First-principles data

Compound & Space group & Theory & Calculated band gap [eV] \\
\hline
orthorhombic Zn₂BeO₃ & Imm2 & HSE06 & 3.6 \\
monoclinic LiAg₇(P₂O₇)₄ & C2 & HSE06 & 1.0 \\
hexagonal Ca₉Si₅ & P6₃/m & HSE06 & 0.6 \\
cubic BaSrInNbO₆ & F-43m & r2SCAN & 4.1 \\